| compound | symmetry | system | functional | remark | result |
|---|---|---|---|---|---|
| hexagonal titanium bismuth selenide TiBiSe2 | P-6m2 | - | GGA-PBEsol | - | average DOS within approximately ±0.4 eV of the Fermi level 0.607 states/eV per atom; electron spin polarization in an energy window around EF 2.06 %; maximum atom-resolved spin moment 0.183 μB |
| tetragonal Cd3Se2Te | I-4m2 | Te_Se^{×} center, simulation box of 30 atoms | HSE | - | calculated maximum gap around the Fermi energy 1.366 eV; calculated occupied-unoccupied gap 1.366 eV |
| tetragonal Mn2FeNi intermetallic | P4/mmm | Cu_Fe center, 1 out of 8 | r²SCAN | doubtful | unit-cell parameter a 2.874 Å; lattice constant c 5.886 Å; average distance from the dopant site to its 8 nearest neighbors 2.518 Å; relative change in mean atomic volume 0.996 % |
| (100) orthorhombic Ga2BN3 surface | Imm2 | film 5.9 angstroms in thickness | r2SCAN+rVV10 | doubtful: it includes the strain energy of another functional's geometry | γ_surf 1.80 J m-2 |
| Mg4Pt2InAl | P-6m2 | (11-20) surface, 11.2 Å film | HSE | - | calculated band-gap energy 0.00 eV |
| hexagonal RhCo4 intermetallic | P-6m2 | Ru_Rh center, 16.7% Ru doping | PBEsol+DMFT | - | largest lasting magnetic moment of any d shell in the paramagnetic regime 0.835 μB; largest instantaneous d-electron local moment 1.665 μB |
| triclinic tungsten ruthenium selenide W2RuSe4 | P-1 | Br_Se center (site 3 of 4), 1 out of 16 | SCAN+rVV10 | doubtful: it includes the strain energy of another functional's geometry | ΔE_sub 0.56 eV |
| (10-11) rhombohedral tin bismuth phosphide Sn4Bi2P surface | R-3m | film 7.4 angstroms in thickness | HSE | - | calculated band-gap energy 0.00 eV |
| rhombohedral yttrium iron germanide YFeGe2 | R-3m | V_Y^{×} center, simulation box of 32 atoms | r²SCAN | not the ground state | average DOS within approximately ±0.4 eV of the Fermi level 0.505 states/eV per atom; electron spin polarization in an energy window around EF -45.95 %; maximum atom-resolved spin moment 2.741 μB |
| PdAuIn4 | P4/mmm | (101) surface, 14.9 Å film | vdW-DF3-opt2 | - | work function 4.26 eV |
| (110) orthorhombic Y4CN surface | Imma | film 10.0 angstroms in thickness | LDA | - | average DOS within approximately ±0.2 eV of the Fermi level 0.921 states/eV per atom |
| tetragonal CoPt8 intermetallic | I4/mmm | (100) facet, film 4.1 angstroms in thickness | GGA-PBEsol | - | avg. NN distance rNN 2.619 Å; film thickness measured between the outermost atomic centers 2.590 Å; min. internuclear distance 2.574 Å |
| GeSi5 | P-6m2 | - | HSE | - | calculated maximum gap around the Fermi energy 0.917 eV; calculated occupied-unoccupied gap 0.917 eV |
| VRu3Si2 | P4/mmm | - | HSE | doubtful | net spin moment 0.20 μB per atom |
| monoclinic rubidium magnesium zinc selenide Rb2MgZn2Se4 | C2/m | - | B3LYP | - | calculated maximum gap around the Fermi energy 3.053 eV; calculated occupied-unoccupied gap 3.053 eV |
| PtAg5 | - | (10-10) film, about 13 Å thick ({11-20} on the underlying hexagonal axes), with Au for the outermost Ag | HISS | - | average DOS within approximately ±0.2 eV of the Fermi level 0.232 states/eV per atom |
| orthorhombic WRh intermetallic | Pmma | (100) facet, film 8.8 angstroms in thickness | r²SCAN | - | γ_surf 2.58 J m-2 |
| triclinic InGa5P3Sb3 | P1 | In_i^{×} center, relative to the pure elements, supercell of 24 atoms | mBEEF | doubtful: it includes the strain energy of another functional's geometry | E_f 2.42 eV |
| cubic ScHfCuGa intermetallic | F-43m | (110) facet, film 6.9 angstroms in thickness | r²SCAN | - | avg. NN distance rNN 2.740 Å; film thickness measured between the outermost atomic centers 4.943 Å; min. internuclear distance 2.578 Å |
| hexagonal RuIr intermetallic | P-6m2 | (11-20) facet, film 4.1 angstroms in thickness | r2SCAN+SOC | - | work function 4.77 eV |
| trigonal barium strontium niobium oxide Ba3SrNb2O9 | P-3m1 | Hf_Nb center, 1 out of 4 | r²SCAN | doubtful | ΔE_sub 0.91 eV |
| trigonal titanium molybdenum ruthenium nitride TiMo2RuN4 | P-3m1 | - | SG4 | - | average DOS within approximately ±0.4 eV of the Fermi level 0.635 states/eV per atom |
| Cd4Hg3S6Se | R3m | neutral Cd vacancy (site 2 of 4), 42-atom cell | r²SCAN | - | mean outward displacement of first-shell atoms from the defect site -0.055 Å; largest displacement of a host atom 0.144 Å |
| monoclinic MgZnSSe | Cm | Li_Zn center (site 1 of 3), 1 out of 9 | r2SCAN+rVV10 | - | calculated maximum gap around the Fermi energy 2.699 eV; calculated occupied-unoccupied gap 0.000 eV |